Calculations on Pb2ZrTiO6 (space group Pm) with LDA yield an electron band mass of 0.60 mₑ.

With rSCAN, we obtain for rhombohedral Ba₂SbCl (space group R3̄m) an electron band mass of 0.43 mₑ.